| compound | space group | system | theory | longest In bond length in the first coordination shell [Å] | lattice strain Δd/d0 of the (001) planes [%] |
|---|---|---|---|---|---|
| In₄O₄SSe | Pmmm | +2% (001) biaxial strain | PBEsol | 2.237 | -1.512 |